C10H8O4 [C2/c] | r2SCAN+rVV10 | distance to the convex hull: 331 meV per atom | cohesive energy of the solid: 5.12 eV per atom | mass per unit volume: 1.71 g/cm3